| Formula | Space group | Case | Method | Remark | Result |
|---|---|---|---|---|---|
| MgSnFeF6 | C2 | Va_{F}^{×} (site 1 of 3), 27 atoms per supercell | PBEsol | - | total magnetic moment per cell 11 Bohr magnetons; maximum site-projected spin moment 3.445 Bohr magnetons |
| TaMoS4 | Pc | - | rVV10 | - | average DOS within approximately ±0.4 eV of the Fermi level 0.502 states/eV per atom; polycrystalline shear modulus in the Voigt-Reuss-Hill approximation 32.82 GPa; isotropic Young's modulus in the Voigt–Reuss–Hill (VRH) scheme 82.34 GPa; polycrystalline Poisson's ratio ν (Hill average) 0.254 |
| Sr2SiO4 | Fddd | (001) surface, 9.7 Å film | HSE06 | - | theoretical direct band gap 4.971 eV |
| CrPd3Au | C2/c | - | HSE06 | not the ground state | average DOS within approximately ±0.2 eV of the Fermi level 0.322 states/eV per atom; spin polarization near EF 11.16 %; maximum site-projected spin moment 3.660 Bohr magnetons |
| AgCd2InSe4 | I-42m | Hg_{Ag}, 1 of 4 replaced | r²SCAN | - | a 6.180 Å; length of lattice vector c 12.11 Å; mean dopant-site bond length (CN = 4) 2.735 Å; relative change in volume per atom 1.585 % |
| ZrGa2Al3 | - | (001) film, about 12 Å thick (on the ordered crystal's own axes) | HISS | - | workfunction 4.10 eV |
| SrRh4Ga6 | P-6m2 | neutral Sr interstitial, 33-atom cell | r²SCAN | - | average DOS within approximately ±0.4 eV of the Fermi level 0.389 states/eV per atom |
| MgPt3O8 | R-3m | sheet, 2L | rVV10 | - | theoretical energy band gap 0.00 eV |
| Cs2Pt2NiSe4 | Fmmm | - | DD-RSH-CAM | - | theoretical largest eigenvalue gap in the neighborhood of the Fermi level 2.538 eV; theoretical HOMO-LUMO gap 2.538 eV |
| Zr2FePd | P4/mmm | (110) surface plane, d_slab = 9.0 Å | r²SCAN | - | average nearest-neighbor distance ⟨dNN⟩ 2.668 Å; film thickness measured between the outermost atomic centers 6.986 Å; min. internuclear distance 2.558 Å |
| ZrNb3CN3 | P3m1 | O_{N} (site 1 of 3), 1 of 12 replaced | MACE-MPA-0 (machine-learned potential) | - | ΔE_sub -0.82 eV |
| RbMgBO3 | P2_13 | Va_{O}^{×}, 24 atoms per supercell | PBEsol | - | threshold energy for strong absorption (10 per micrometer) 2.998 eV; reflectivity at 589 nm 8.310 %; refractive index n (λ = 589 nm) 1.810; optical constant k at λ = 589 nm 0.000; refractive index n (λ = 193 nm) 1.875; optical constant k at λ = 193 nm 0.303 |
| Cu2SnS2Se | Cmc2_1 | (110) surface plane, d_slab = 5.8 Å | PBEsol | - | theoretical energy band gap 0.58 eV |
| Be2Zn4SeTe5 | Cm | Va_{Be}^{×} (next to 4 Te), 36 atoms per supercell | HSE06 | - | theoretical largest eigenvalue gap in the neighborhood of the Fermi level 2.201 eV; theoretical HOMO-LUMO gap 0.000 eV |
| Ru2NiAgAl6 | Amm2 | neutral Ru vacancy (next to 1 Ag, 9 Al and 4 Ru), 30-atom cell, from the pure elements | PET-OMat-S (machine-learned potential) | - | formation energy E_f 1.90 eV |
| NaBa2Sr2Ta3O12 | Fmmm | - | r2SCAN+rVV10 | - | electron effective mass 0.78 m0 |